Calculated properties

With HSE06, we obtain for Co-site Pd in L12 Co<sub>3</sub>V (1 in 24) a substitution energy E<sub>sub</sub> of 0.0 eV.
With r2SCAN+SOC, we obtain for Sn-site Pb (site 1 of 3) in intermetallic Ba<sub>2</sub>Ir<sub>3</sub>AgSn<sub>4</sub> [C222] (1 in 12) (remark: doubtful: it includes the strain energy of another functional's geometry) a substitution energy E<sub>sub</sub> of 0.7 eV.
With r2SCAN, we obtain for Mg-site Ag in TlMgKSiTe<sub>4</sub> [I222] (1 in 4) a substitution energy E<sub>sub</sub> of 2.5 eV.
Calculations on Sn-site Cd (next to 3 Cu and 3 Ni) in intermetallic Ni<sub>2</sub>AuCuSn<sub>4</sub> [P-3m1] (1 in 16) with r2SCAN yield a substitution energy E<sub>sub</sub> of 0.5 eV.